{"formula": "NiPtSi₂", "sg": "P2₁/m, no. 11", "xc": "r2SCAN meta-GGA", "remark": "without LO-TO splitting", "highest phonon wavenumber at q = 0 (without LO–TO splitting) [cm-1]": 412}
{"formula": "C4H14O6P2Sn", "sg": "P21/c", "case": "holes", "xc": "HSE06 + spin-orbit coupling", "remark": "The holes are so heavy that they may hop rather than move in bands, which the calculation assumes", "thermopower S with 1e+18 carriers/cm³ at 300 K [μV/K]": 718, "thermopower S with 1e+19 carriers/cm³ at 300 K [μV/K]": 519, "thermopower S with 1e+20 carriers/cm³ at 300 K [μV/K]": 321, "thermopower S with 1e+21 carriers/cm³ at 300 K [μV/K]": 121}
{"formula": "GeNiZr", "sg": "Pnma, no. 62", "case": "conduction-band electrons", "xc": "r2SCAN + spin-orbit coupling", "remark": "The undoped crystal's own electrons and holes change the coefficient by 10 μV/K or more up to 10²¹ per cm³ at 300 K, up to 10²¹ at 600 K and up to 10²¹ at 900 K, and the second set's often at heavier doping and lower temperature too. Those values hang on the overlap, and on giving electrons and holes the same relaxation time. HSE06 gives these bands no gap", "thermopower S with 1e+18 carriers/cm³ at 300 K [μV/K]": -42, "thermopower S with 1e+19 carriers/cm³ at 300 K [μV/K]": -42, "thermopower S with 1e+20 carriers/cm³ at 300 K [μV/K]": -47, "thermopower S with 1e+21 carriers/cm³ at 300 K [μV/K]": -57}
{"formula": "Ba2ZrSe2S2", "sg": "I4/mmm", "xc": "r2SCAN+rVV10", "distance between the nearest zirconium and sulfur atoms [Å]": 2.49, "distance between the nearest zirconium and selenium atoms [Å]": 2.71, "distance between the nearest barium and selenium atoms [Å]": 3.21}
{"formula": "Ba₂Lu₂O₅", "sg": "Ima2, no. 46", "xc": "r2SCAN meta-GGA", "distance between the nearest lutetium and oxygen atoms [Å]": 2.08, "distance between the nearest barium and oxygen atoms [Å]": 2.66}
{"formula": "cubic Cl₃CsSn", "sg": "Pm-3m, no. 221", "case": "conduction-band electrons", "xc": "HSE06 + spin-orbit coupling", "thermopower S with 1e+18 carriers/cm³ at 900 K [μV/K]": -470, "thermopower S with 1e+19 carriers/cm³ at 900 K [μV/K]": -291, "thermopower S with 1e+20 carriers/cm³ at 900 K [μV/K]": -152}
{"formula": "F₅SrW", "sg": "C2/c, no. 15", "xc": "r2SCAN+U and HSE06", "static k value": 4.9}
{"formula": "Rb2AgVS4", "sg": "Fddd", "xc": "r2SCAN+rVV10", "mean on-site force constant Φ_ii of Rb [N/m]": 30, "mean on-site force constant Φ_ii of Ag [N/m]": 73, "mean on-site force constant Φ_ii of V [N/m]": 381, "mean on-site force constant Φ_ii of S [N/m]": 129}
{"formula": "Ca₄Sb₂Te", "sg": "I-42d, no. 122", "case": "calculated at 300 K", "xc": "r2SCAN+rVV10", "frequency at 50% cumulative lattice thermal conductivity [cm-1]": 43, "frequency at 90% cumulative lattice thermal conductivity [cm-1]": 99}
{"formula": "TiP2O6F2", "sg": "P-3m1", "case": "holes", "xc": "HSE06 + spin-orbit coupling", "thermopower S with 1e+18 carriers/cm³ at 600 K [μV/K]": 700, "thermopower S with 1e+19 carriers/cm³ at 600 K [μV/K]": 501, "thermopower S with 1e+20 carriers/cm³ at 600 K [μV/K]": 303, "thermopower S with 1e+21 carriers/cm³ at 600 K [μV/K]": 110}
{"formula": "Ca3Ta2O8", "sg": "Cmce", "xc": "r2SCAN meta-GGA", "high-frequency dielectric constant ε_∞": 3.20, "phonon contribution to the static permittivity": 4.73, "refr. index": 1.79, "birefringence Δn": 0.005, "below-bandgap Fresnel reflectance": 0.080, "electronic polarizability volume [Å³ per formula unit]": 19.9}
{"formula": "Ag2MgP2S6", "sg": "C2/c", "case": "at 300 K", "xc": "r2SCAN+rVV10", "κ_L [W/(m K)]": 1.4, "isotopically pure lattice thermal conductivity [W/(m K)]": 1.4, "lattice thermal conductivity κ_L for 100 nm grains [W/(m K)]": 1.1, "thermal diffusivity of the lattice [mm²/s]": 0.83, "heat capacity at constant volume (C_v) [MJ/(m³ K)]": 1.72, "anharmonic phonon linewidth as a percentage of phonon frequency (weighted by heat capacity)": 6.2}
{"formula": "BaSi2O5", "sg": "Pnma", "case": "at 600 K", "xc": "r2SCAN meta-GGA", "median group velocity v_g of the heat carriers in the most thermally resistive direction [km s⁻¹]": 2.1, "median lifetime of phonons carrying heat along the worst-conducting direction [ps]": 3.6}
{"formula": "Ga₂O₄Pb", "sg": "Ama2, no. 40", "xc": "r2SCAN meta-GGA", "average Pb vibrational frequency ω_av [cm-1]": 80, "average Ga vibrational frequency ω_av [cm-1]": 251, "average O vibrational frequency ω_av [cm-1]": 438}
{"formula": "FeNi₂O₆Sb", "sg": "R3, no. 146", "xc": "r2SCAN+U", "maximum phonon frequency [cm-1]": 706, "ω_LO,max at Γ [cm-1]": 701, "average phonon frequency [cm-1]": 371, "Debye temperature from the mean lattice vibrational frequency [K]": 713, "widest gap in the phonon density of states [cm-1]": 30, "ZPVE [meV per atom]": 69.1}
{"formula": "alpha-As₂Cu₂O₇", "xc": "r2SCAN and HSE06", "strongest IR peak position [cm-1]": 756, "I_IR of the strongest band [km/mol]": 1238, "ΣI_IR [km/mol]": 6574, "highest polar LO phonon frequency [cm-1]": 981}